Calculated properties

DFT (r2SCAN) gives TlAl(SO4)2 in P-3m1 a volume per atom of 14.4 Å³/atom. DFT (r2SCAN) predicts that P2Te2O9 in #9 has a mean αL (100 K) of 5.4 ×10⁻⁶ K⁻¹, a mean αL (200 K) of 8.3 ×10⁻⁶ K⁻¹, a mean αL (300 K) of 9.7 ×10⁻⁶ K⁻¹, a mean αL (400 K) of 10.6 ×10⁻⁶ K⁻¹, a mean αL (500 K) of 11.1 ×10⁻⁶ K⁻¹ and a mean αL (700 K) of 11.6 ×10⁻⁶ K⁻¹. DFT (r2SCAN) gives KTlO in #12 a highest LO frequency of the IR-active modes of 446 cm⁻¹. HSE06 with spin–orbit coupling gives negative charge carriers (e⁻) in Na2Sn(C2O4)2 in #15 a S (900 K, doping 1e+18 cm⁻³) of -782 μV/K, a S (900 K, doping 1e+19 cm⁻³) of -584 μV/K, a S (900 K, doping 1e+20 cm⁻³) of -385 μV/K and a S (900 K, doping 1e+21 cm⁻³) of -188 μV/K.